Simulation summary

r²SCAN+rVV10 run on isolated slab with 6 metal-atom layers built from bulk P21/c Hf0.5Zr0.5O2 in the (001) orientation, Hf and Zr in alternate planes, 2×1 cell, bare, doped with 1 Si for Hf per 53 Å² cell, dopants in the outermost cation layer at the face with the lower vacuum level before doping (remark: not checked against measurements; includes a lasting rearrangement of the host) finished: mean effective coordination number of Si = 3.9, mean bond length of Si = 1.646 Å, mean Bader charge of Si = 3.19 e, mean change in the bond vectors far from the dopants = 0.02 Å